Computed values

compound & space group & case & method & remark & minimum site-exchange energy of two unlike atoms [eV] \\
\hline
intermetallic LaSn & Pnma, #62 & elements: metals & r2SCAN meta-GGA & - & 3.39 \\
Li6Zn9N8 & Imm2 & elements: metals & r2SCAN meta-GGA & - & -0.57 \\
yttrium copper antimonide Y$_{5}$Cu$_{4}$Sb$_{3}$ & P-3m1, #164 & elements: metals & r2SCAN meta-GGA & - & 1.26 \\
yttrium dialuminide (YAl$_{2}$) & P6$_{3}$/mmc, #194 & - & r2SCAN meta-GGA & - & 3.31 \\
silver mercury vanadium oxide AgHgVO$_{4}$ & P2$_{1}$/c, #14 & - & r2SCAN meta-GGA & - & 0.11 \\
intermetallic CsMgBi & P4/nmm, #129 & elements: metals & r2SCAN+rVV10 & - & 3.99 \\
Sc$_{2}$Te$_{2}$Se & R-3m, #166 & elements: metals & r2SCAN meta-GGA & another defect is cheaper & 5.80 \\
η2-CuAl & - & elements: metals & r2SCAN meta-GGA & - & 0.70 \\
lanthanum copper telluride LaCuTe$_{2}$ & Pnma, #62 & - & r2SCAN+rVV10 & another defect is cheaper & 1.32 \\
cesium scandium telluride CsSc$_{3}$Te$_{5}$ & Pnma, #62 & - & r2SCAN+rVV10 & - & 3.87 \\
potassium copper platinum sulfide K$_{2}$Cu$_{2}$Pt$_{3}$S$_{8}$ & C2/m, #12 & elements: metals & r2SCAN meta-GGA & - & 1.86 \\
SrAl2C2 & I4/mmm & - & r2SCAN meta-GGA & - & 4.75 \\
intermetallic WPt$_{3}$ & C2/m, #12 & elements: metals & r2SCAN meta-GGA & - & 1.13 \\
As2 Cu1 Ga1 K2 & P4₂/m & elements: metals & r2SCAN+rVV10 & another defect is cheaper & 1.74 \\
PbCu2SiS4 & Ama2 & elements: metals & HSE06 hybrid DFT & - & 0.77 \\
intermetallic WRu$_{3}$ & P6$_{3}$/mmc, #194 & - & r2SCAN meta-GGA & - & 0.25 \\
Y2Nb3Ge4 & Pnma & elements: metals & r2SCAN meta-GGA & - & 1.93 \\
lithium bismuth nickel oxide Li$_{3}$BiNi$_{2}$O$_{6}$ & Fddd, #70 & elements: metals & r2SCAN+U & - & 0.28 \\
strontium zirconium nitride SrZrN$_{2}$ & P6$_{3}$/mmc, #194 & - & r2SCAN meta-GGA & - & 2.67 \\
gallium arsenide (GaAs) & P4$_{2}$/mnm, #136 & elements: metals & HSE06 hybrid DFT & - & 2.60 \\
Fe3Ir5 & Cmmm & - & r2SCAN meta-GGA & - & -0.13 \\
intermetallic GdGa$_{2}$ & P6/mmm, #191 & elements: metals & r2SCAN meta-GGA & another defect is cheaper & 4.24 \\
zirconium cobalt silicide ZrCoSi & Pnma, #62 & elements: metals & r2SCAN meta-GGA & - & 2.44 \\
radium silver tin sulfide RaAg$_{2}$SnS$_{4}$ & Ama2, #40 & - & r2SCAN meta-GGA & another defect is cheaper & 2.36 \\
RbGaPo$_{2}$ & I4/mcm, #140 & elements: metals & r2SCAN meta-GGA & - & 3.13 \\
Cu$_{2}$SiS$_{3}$ & Imm2, #44 & elements: metals & r2SCAN meta-GGA & - & 1.96 \\
thorium ruthenium silicide ThRu$_{2}$Si$_{2}$ & I4/mmm, #139 & elements: metals & r2SCAN meta-GGA & - & 3.82 \\
Rb$_{2}$Zn$_{2}$ThSeS$_{4}$ & Cmcm, #63 & elements: metals & r2SCAN meta-GGA & another defect is cheaper & 1.96 \\
intermetallic Y$_{5}$Cu$_{4}$Bi$_{3}$ & P-3m1, #164 & elements: metals & r2SCAN meta-GGA & - & 1.55 \\
rubidium copper vanadium sulfide RbCu$_{2}$VS$_{4}$ & Ama2, #40 & elements: metals & r2SCAN meta-GGA & - & 2.48 \\
La3Cu3Bi4 & I-43d & elements: metals & r2SCAN+rVV10 & another defect is cheaper & 4.62 \\
barium palladium telluride BaPdTe$_{2}$ & Cmcm, #63 & elements: metals & r2SCAN meta-GGA & - & 1.60 \\